Calculated properties

With GAM, we obtain for Na2AgBiS4 (P2) (remark: doubtful: it includes the strain energy of another functional's geometry) a ΔE vs. I-4 order of 48.88 meV per atom.

With SOGGA11-X, we obtain for CuGaHg2Se4 (Aem2) (remark: doubtful: it includes the strain energy of another functional's geometry) a ΔE vs. I-4 order of 7.569 meV per atom.

Calculations on Ag2CuNTe4 (I-42m) with LDA (remark: doubtful: it includes the strain energy of another functional's geometry) yield a ΔE vs. I-4 order of 48.55 meV per atom.

Calculations on Cd2GeP4Sn (Aem2) with HSE06 (remark: doubtful: it includes the strain energy of another functional's geometry) yield a ΔE vs. I-4 order of 32.22 meV per atom.

With PBEsol+D3, we obtain for ordered Si0.5Ge0.5S2 (P222_1) (remark: doubtful: it includes the strain energy of another functional's geometry) a ΔE vs. I-4 order of 4.016 meV per atom.

Calculations on As4Cd2SiSn (Ama2) with HSE06 (remark: doubtful: it includes the strain energy of another functional's geometry) yield a ΔE vs. I-4 order of 38.51 meV per atom.

Calculations on Ag2AsInS4 (Aem2) with mBEEF (remark: doubtful: it includes the strain energy of another functional's geometry) yield a ΔE vs. I-4 order of -40.36 meV per atom.

With HSE06, we obtain for AgCdS4TlZn (Aem2) a ΔE vs. I-4 order of 3.866 meV per atom.

Calculations on Cu2ZnGeS4 (Aem2) with revM06 (remark: doubtful: it includes the strain energy of another functional's geometry) yield a ΔE vs. I-4 order of 10.20 meV per atom.

With PET-OMat-S (machine-learned potential), we obtain for BCu2InSe4 (Fmm2) a ΔE vs. I-4 order of -10.33 meV per atom.

With PET-MAD-S 1.6+D3(BJ) (machine-learned potential), we obtain for MgAg2SnTe4 (Fmm2) a ΔE vs. I-4 order of 3.446 meV per atom.

With HSE06, we obtain for Hg2MgSe4Zn (Aem2) a ΔE vs. I-4 order of -0.393 meV per atom.